r2SCAN run on zirconium diboride (space group P6/mmm), O bound to the B vacancy, O in 1-fold B coordination (remark: not checked against measurements) finished: E_b of interstitial O to the vacancy (no ZPE, E_b > 0 for attraction) = 3.09 eV, interstitial O–vacancy binding energy including zero-point energy (positive = attractive) = 3.12 eV
RPBE on rescaled r²SCAN geometries run on diplatinum silicide (space group I4/mmm), self-supporting film (orientation (001), thickness 3.08 nm), 21 atomic layers, Si-terminated on both sides, T = 300 K, transport along [110] (remark: not checked against measurements) finished: ballistic electrical conductance per unit width with a rigid -0.2 eV shift of the Fermi level = 16.1 G₀/nm, ballistic electrical conductance per unit width with a rigid -0.1 eV shift of the Fermi level = 14.8 G₀/nm, ballistic electrical conductance per unit width with a rigid +0.1 eV shift of the Fermi level = 14.5 G₀/nm, ballistic electrical conductance per unit width with a rigid +0.2 eV shift of the Fermi level = 14.4 G₀/nm